DFT results

Task: estimate the LDA result for Ca2MnO3 in Immm (ε = +3.6% along [010], all other strain components zero).
Answer: largest spin moment on one atom 4.296 μB